MgAl₂SiN₄ in Pmn2₁, orthorhombic
functional: r2SCAN
compression modulus: 199 GPa

La₃Mn₂N₆ in I4/mmm, tetragonal
functional: PBEsol
compression modulus: 164 GPa